r2SCAN+rVV10 gives a surface Al atom (bonded to 5 O, and to O of the adsorbate; 1.8 Å below the adsorbate-free surface's top heavy atom) beside intact adsorbed Ti(OMe)4 on am-Al$_2$O$_3$ with a surface OH concentration of 7.2 per nm² (adsorption density 0.90 nm⁻²) (remark: one small patch, and a learned potential made the glass; the surface is metastable, as it has a lower form) a minimum Al–O bond length of 1.82 angstrom, a max. Al-O bond distance of 2.16 angstrom and a r(Al_surf–O_ads) of 1.88 angstrom.